DFT results

| Formula | Symmetry | Case | Theory | Remark | Result | expt. |
|---|---|---|---|---|---|---|
| CoPdTe4 | P2/m | neutral B interstitial, under -1.6% of biaxial strain in the (001) plane ({10-10} on the underlying hexagonal axes), 24-atom cell | r2SCAN | - | density of electronic states g(E) within roughly 0.4 eV on either side of the Fermi level 0.424 states/eV per atom | - |
| ordered In₀.₈Ga₀.₂Te (1 0 0) | C2/m, monoclinic | slab thickness = 18.6 Å | PBEsol | - | average nearest-neighbour interatomic distance 2.954 Å; film thickness t from the outermost nuclear positions 17.59 Å; separation of the closest pair of atoms 2.822 Å | - |
| Mg₂CdZn₃O₆ | C2, monoclinic | - | MACE-MPA-0 (machine-learned potential) | - | cell volume per atom 13.0 Å³/atom | - |
| Cs2ZrI6 | Fm-3m | Sb substituting for Zr, 1 in 4 | PET-OMat-S (machine-learned potential) | - | substitution energy 3.45 eV | - |
| TiSe (titanium(II) selenide) | Pnma, orthorhombic | - | PBE | doubtful: it includes the strain energy of another functional's geometry | ΔHf -1.10 eV/atom | TiSe (phase not stated): formation enthalpy = -222 kJ/mol, or -1.15 eV/atom (298.15 K, provisional value, uncertainty 42 kJ/mol, phase homogeneity range uncertain, calorimetry) |
| Co23B6 | Fm-3m | neutral B-on-Co antisite (next to 3 B), 29-atom cell | PBEsol | - | density of electronic states g(E) within roughly 0.4 eV on either side of the Fermi level 1.080 states/eV per atom; spin polarization near the Fermi level -47.12 %; cell spin magnetic moment 24.52 μB; largest atomic spin magnetic moment 1.933 μB | - |
| alpha-quartz silicon(IV) oxide (0001) | P3₂21, trigonal | slab thickness = 10.9 Å | HSE06@PBE | - | CBM depth below vacuum 4.06 eV | SiO2 (phase not stated): electron affinity = 0.9 eV |
| hexagonal Pd₂As | - | Ge_As (site 1 of 2), x_Ge = 11.1% | PBEsol | - | density of electronic states g(E) within roughly 0.4 eV on either side of the Fermi level 0.488 states/eV per atom | - |